First-principles data

Calculations on TiZrGeSi$_{3}$ in No. 5 with a learned potential, on a structure that the potential relaxed and DFT didn't yield a MLIP-relaxed volume (no DFT relaxation) of 15.63 Å³/atom, a MLFF formation energy E$_{form}$ of the MLFF-optimised structure without DFT re-optimisation of -0.472 eV/atom and a MLP-predicted formation energy with respect to competing phases for a structure relaxed by the MLP only, without DFT of 101 meV/atom.
With hybrid DFT (HSE06), we obtain for Ag2Cd2P3S9 in C2 a formation energy from the elements of -0.4 eV/atom.
With r2SCAN+rVV10, we obtain for ScBiSe$_{3}$ in No. 62 a G-modulus of 20 GPa and an elastic modulus (E) of 51 GPa.
Calculations on PaNaO$_{3}$ in No. 62 with DFT (r2SCAN) yield a calculated VBM–CBM gap of 3.5 eV.